Simulation summary

[r2SCAN] TbNi₄B in P6/mmm, hexagonal: ω_p (E ∥ a) = 2.9 eV, plasma frequency ω_p along c = 4.9 eV
[r2SCAN] La₂B₄O₉ in P1̄, triclinic, T = 600 K: frequency ω at which the normalized cumulative κ_L of 100 nm grains reaches 50% = 73 cm^-1, frequency ω at which the normalized cumulative κ_L of 100 nm grains reaches 90% = 351 cm^-1